* molybdenum disulfide, ultrathin sheet: PBE E_vac − E_VBM 5.92 eV
* indium monosulfide, ultrathin sheet, at the lattice parameters of InSe: PBEsol E_vac − E_VBM 6.30 eV
* vanadyl molybdate, ultrathin sheet, uniaxially strained in-plane by +2%, normal to a shortest lattice vector, remaining dimensions unchanged: r2SCAN E_vac − E_VBM 6.10 eV
* Sb2 Se1 Te2, ultrathin sheet, biaxially strained in plane by +1%: HSE06@PBE E_vac − E_VBM 5.22 eV
* vanadium diselenide, ultrathin sheet: PBEsol E_vac − E_VBM 5.50 eV
* Bi1 Sb1 Se3, ultrathin sheet, biaxially strained in plane by +2%: PBEsol E_vac − E_VBM 5.73 eV
* Sb1 Sc1 Se2 Te1, ultrathin sheet: PBEsol (remark: doubtful) E_vac − E_VBM 5.16 eV
* W2SSe3, sheet, +3% uniaxial strain in its plane, at right angles to a shortest lattice vector, other dimensions held: PW91 (remark: doubtful) E_vac − E_VBM 5.21 eV
* hafnium diselenide, ultrathin sheet: PBE E_vac − E_VBM 5.57 eV
* Al2SeS, sheet, +0.75% biaxial strain in its plane: PBE+D3 E_vac − E_VBM 5.98 eV
* molybdenum tungsten telluride MoWTe4, ultrathin sheet, biaxially strained in plane by +1.5%: LDA E_vac − E_VBM 5.12 eV
* Bi1 S3 Sb1, ultrathin sheet: revPBE+D3(BJ) E_vac − E_VBM 5.60 eV
* hafnium disulfide, ultrathin sheet, ε = +2% along the shortest lattice translation, zero transverse strain: HSEsol E_vac − E_VBM 7.05 eV
* SnGeHf2O6, sheet, +1.5% biaxial strain in its plane: PBEsol (remark: doubtful) E_vac − E_VBM 5.84 eV
* indium monotelluride, ultrathin sheet, at the lattice parameters of InSe: r2SCAN E_vac − E_VBM 5.22 eV
* indium monoselenide, ultrathin sheet: HSE06@PBE E_vac − E_VBM 6.42 eV
* In1 Sb1 Se2 Te1, ultrathin sheet: HSE06 (remark: doubtful) E_vac − E_VBM 6.01 eV
* CoNbS4, sheet, +1.5% uniaxial strain along a shortest lattice vector: HSE06 (remark: doubtful: the step to a band edge, which was taken from another method's bands, may not hold here) E_vac − E_VBM 6.18 eV
* lead(II) oxide, ultrathin sheet, at the lattice parameters of SnO: PBEsol E_vac − E_VBM 4.88 eV
* GeSb2SeTe3, sheet, -1% uniaxial strain along a shortest lattice vector: PBE (remark: doubtful) E_vac − E_VBM 5.77 eV
* calcium tin oxide CaSnO2, ultrathin sheet, biaxially strained in plane by -0.8%: PBE E_vac − E_VBM 3.81 eV
* bismuth sulfide, ultrathin sheet, biaxially strained in plane by -2%: WC E_vac − E_VBM 6.58 eV
* SnPtS4, sheet, +1% biaxial strain in its plane: HSE06 E_vac − E_VBM 6.88 eV
* PbMnCl2I2, sheet: HSE03 E_vac − E_VBM 6.60 eV